First-principles data

TiCo2Hg (Fm-3m)
functional: r²SCAN
remark: doubtful
density of states within about 0.2 eV of the Fermi level: 0.344 states/eV per atom